Computed values

Formula; Space group; Theory; Result
monoclinic Li2PbIrCl8; No. 10; DFT (r2SCAN); volume 23.4 Å³/atom
Y8Si5As; I-4; DFT (r2SCAN); bulk modulus 74 GPa
C18H20N2O4S2; P-1; r2SCAN+rVV10; "elastic constant (C45) 4.7 GPa; elastic constant (C46) -9.0 GPa; elastic constant (C56) -7.1 GPa"
rhombohedral NiRhO2; No. 166; r2SCAN+U; "magnetisation 0.062 T; spin polarisation at Fermi level 81 %"
Ag2AuSbS4; Pmn21; hybrid DFT (HSE06); calculated band gap 1.49 eV
IrSbS4; C2/m; r2SCAN+rVV10; "electrons per atom (filled shells, Ir 5d) 7.5; band centre from the valence band top (filled shells, Ir 5d) -2.75 eV; electrons per atom (filled shells, Sb 5s) 1.5; band centre from the valence band top (filled shells, Sb 5s) -9.98 eV; electrons per atom (filled shells, Sb 5p) 2.4; electrons per atom (filled shells, S 3p) 4.4"
cubic Zr2Fe21B6; No. 225; DFT (r2SCAN); "states at the Fermi level per eV per atom of its element (Zr 4d) 0.27; states at the Fermi level per eV per atom of its element (Fe 3d) 0.57; states at the Fermi level per eV per atom of its element (B 2p) 0.14"
monoclinic RbPHSe3; No. 12; hybrid DFT (HSE06); "calculated least direct gap 2.00 eV; calculated band gap with spin-orbit coupling 1.98 eV"
Ba2Zn2Bi3; Cmcm; r2SCAN+rVV10; "field gradient Vzz (Zn) -4.12 ×10²¹ V/m²; field gradient's asymmetry (Zn) 0.90; quadrupole coupling size (Zn) 12.2 MHz; highest NQR line (Zn) 3.27 MHz"
cubic K2TeBr6; Fm-3m; r2SCAN+rVV10; "electrons per atom (filled shells, K 3p) 6.0; band centre from the valence band top (filled shells, K 3p) -13.01 eV; electrons per atom (filled shells, Te 5s) 2.0; band centre from the valence band top (filled shells, Te 5s) -10.89 eV; electrons per atom (filled shells, Te 5p) 2.9; electrons per atom (filled shells, Br 4p) 5.4"
monoclinic Y5Rh2O12; No. 12; DFT (r2SCAN); "electrons per atom (filled shells, Y 4d) 1.1; band centre from the Fermi level (filled shells, Y 4d) -3.09 eV; electrons per atom (filled shells, Rh 4d) 6.8; band centre from the Fermi level (filled shells, Rh 4d) -3.91 eV; electrons per atom (filled shells, O 2p) 4.9; band centre from the Fermi level (filled shells, O 2p) -2.91 eV"
monoclinic Ag2Mg(CO3)2; No. 12; hybrid DFT (HSE06); "calculated least direct gap 3.40 eV; calculated band gap with spin-orbit coupling 3.01 eV"